Calculated properties

compound; symmetry; functional; remark; magnetic moment [Bohr magnetons per atom]
NaPd3; Pm-3m; DFT (r2SCAN); the magnetic order is undecided; 0.12